{"formula": "Rb3Hg4Bi2", "sg": "C2/m", "case": "(31-3) surface", "xc": "r2SCAN+rVV10", "E_vac − EF [eV]": 3.27}
{"formula": "(111)-oriented Ca₂MnF₆ surface", "sg": "P4₂/mnm, #136", "xc": "r2SCAN+U", "specific surface energy [J m-2]": 0.63}
{"formula": "YCuTe2", "sg": "P3m1", "xc": "r²SCAN", "modulus of rigidity [GPa]": 26, "elastic modulus [GPa]": 68}
{"formula": "LiYO2", "sg": "P4/nmm", "xc": "AFQMC on cohesion (against r2SCAN)", "AFQMC correction to the cohesive energy [eV per atom]": 0.04}
{"formula": "rock-salt lithium bromide", "xc": "r²SCAN", "formation enthalpy [eV per atom]": -1.74, "observed": "formation enthalpy = -83.9 kcal/mol (NaCl type, 298 K)"}
{"formula": "ordered Hf₀.₅Ti₀.₅O₂", "sg": "P4̄2₁m, #113", "xc": "r²SCAN", "theoretical band gap [eV]": 2.72, "observed": "Hf0.5Ti0.5O2 (orthorhombic, Pbcn): optical gap = 3.42 eV (nanostructure, nanocrystalline sputtered film, allowed indirect transition, optical transmission)"}
{"formula": "AlGeO₃", "sg": "P3̄1m, #162", "xc": "DD-r2SCANH with spin-orbit coupling", "Eg^dir − Eg (DD-r2SCANH) [eV]": 0.00}
{"formula": "Pd5TlSe", "sg": "P4/mmm", "xc": "r²SCAN", "D_calc [g/cm3]": 11.38, "signed distance to the hull of all other phases (positive above) [meV atom⁻¹]": 3, "DOS(EF) [per eV per atom]": 0.45}